DFT results

According to DFT (LDA), Ga2NSb [Pmc21] (at 2 GPa) has a DOS near EF (about ±0.2 eV) of 0.207 states/eV per atom.